{"compound": "strontium nickel molybdate", "space_group": "I4/m", "method": "Boltzmann equation in the hybrid HSE06", "remark": "without scattering by spins", "ratio of the largest to the smallest principal lattice thermal conductivity at 300 K calculated with the HSE06 hybrid functional": 1.12, "smallest principal value of the lattice thermal conductivity tensor at 300 K (HSE06) [W/m·K]": 2.27, "average κL at 300 K (HSE06, BTE) [W/m·K]": 2.36}
{"compound": "manganese(II) antimonate", "space_group": "P321", "method": "Boltzmann equation in the hybrid HSE06", "remark": "without scattering by spins", "ratio of the largest to the smallest principal lattice thermal conductivity at 300 K calculated with the HSE06 hybrid functional": 1.23, "smallest principal value of the lattice thermal conductivity tensor at 300 K (HSE06) [W/m·K]": 7.44, "average κL at 300 K (HSE06, BTE) [W/m·K]": 8.59}
{"compound": "GaV3O8", "space_group": "Cm", "method": "Boltzmann equation in the hybrid HSE06", "remark": "without scattering by spins", "ratio of the largest to the smallest principal lattice thermal conductivity at 300 K calculated with the HSE06 hybrid functional": 1.86, "smallest principal value of the lattice thermal conductivity tensor at 300 K (HSE06) [W/m·K]": 3.80, "average κL at 300 K (HSE06, BTE) [W/m·K]": 4.96}
{"compound": "Pr2CuFeO6", "space_group": "P2_1/c", "method": "Boltzmann equation in the hybrid HSE06", "remark": "without scattering by spins", "ratio of the largest to the smallest principal lattice thermal conductivity at 300 K calculated with the HSE06 hybrid functional": 1.33, "smallest principal value of the lattice thermal conductivity tensor at 300 K (HSE06) [W/m·K]": 4.62, "average κL at 300 K (HSE06, BTE) [W/m·K]": 5.60}